Calculated properties

PBEsol predicts that Sc3Rh2In3 (space group No. 189) has a D(E) averaged from about 0.4 eV below to about 0.4 eV above EF of 0.618 states/eV per atom.
HSE12s gives a Hf dopant on a Zr site in Zr2ZnN (space group No. 166) (1 out of 14) a D(E) averaged from about 0.4 eV below to about 0.4 eV above EF of 0.364 states/eV per atom.
HSE06 predicts that a Bi dopant on an As site in luzonite (Cu3AsS4) (1 out of 4) has a D(E) averaged from about 0.4 eV below to about 0.4 eV above EF of 0.145 states/eV per atom.
PBEsol gives La2PtSi2 (space group No. 12) a D(E) averaged from about 0.4 eV below to about 0.4 eV above EF of 0.636 states/eV per atom.
r2SCAN+rVV10+SOC gives Hf5NbIn2 (space group No. 12) a D(E) averaged from about 0.4 eV below to about 0.4 eV above EF of 0.818 states/eV per atom.
r2SCAN+rVV10 predicts that Co substituting for Ti (site 2 of 3) in Ti2S3 (space group R-3) (1 in 12) has a D(E) averaged from about 0.4 eV below to about 0.4 eV above EF of 0.521 states/eV per atom, a spin polarization near the Fermi level of -3.55 % and a largest local spin magnetic moment μ_spin of 1.897 μB.
BEEF-vdW gives NbWMo2 (space group No. 123) a D(E) averaged from about 0.4 eV below to about 0.4 eV above EF of 0.514 states/eV per atom.
HSEsol predicts that Sc2IrCu (space group No. 123) has a D(E) averaged from about 0.4 eV below to about 0.4 eV above EF of 0.461 states/eV per atom.
rev-vdW-DF2 predicts that WRu3Si2 (space group P4/mmm) has a D(E) averaged from about 0.4 eV below to about 0.4 eV above EF of 0.456 states/eV per atom.
HSE06 predicts that the neutral Ni vacancy (site 2 of 2) in Ni2Ag2Cu2Al9 (space group No. 156) (45 atoms/cell) has a D(E) averaged from about 0.4 eV below to about 0.4 eV above EF of 0.196 states/eV per atom.
LDA gives LaIr2CoAl4 (space group No. 166) a D(E) averaged from about 0.4 eV below to about 0.4 eV above EF of 0.440 states/eV per atom.
PBEsol predicts that Sc6IrAg5 (space group No. 71) has a D(E) averaged from about 0.4 eV below to about 0.4 eV above EF of 0.831 states/eV per atom.
vdW-DF-C09 gives MgPtSn (space group F-43m) a D(E) averaged from about 0.4 eV below to about 0.4 eV above EF of 0.423 states/eV per atom.
HSE06 gives the neutral Ge vacancy (site 4 of 8) in SnGe2 (space group No. 25) (24 atoms/cell) a D(E) averaged from about 0.4 eV below to about 0.4 eV above EF of 0.197 states/eV per atom.
BEEF-vdW gives Ti2Ir2Au (space group No. 127) a D(E) averaged from about 0.4 eV below to about 0.4 eV above EF of 0.627 states/eV per atom.
LDA predicts that TiFe6Sn6 (space group No. 191) (remark: not the ground state) has a D(E) averaged from about 0.4 eV below to about 0.4 eV above EF of 0.986 states/eV per atom, a spin polarization near the Fermi level of -26.85 % and a largest local spin magnetic moment μ_spin of 2.082 μB.